1. TiAl(101) in contact with Hf-terminated SrHfO3(010) (orthorhombic perovskite type): r2SCAN+rVV10 interface spacing 1.92 Å
2. P63/mmc Ti(10-10) on I4/mmm Ba4As2O(101), fit 4: r2SCAN+rVV10 minimum atom–atom distance between film and substrate 1.83 Å, interface dipole potential 3.28 eV
3. film of cubic ZrN(100) on trigonal NiTe2(0001): r2SCAN+rVV10 work of interfacial separation 1.47 J m-2, minimum atom–atom distance between film and substrate 2.99 Å, contact potential difference V_CPD -2.46 eV
4. cubic ZnAl2O4(100) grown on spinel ZnCr2O4(100): r2SCAN+rVV10 with HSE06 band edges band offset VBM(ZnAl2O4) − VBM(ZnCr2O4) -1.15 eV, band offset CBM(ZnAl2O4) − CBM(ZnCr2O4) 0.629 eV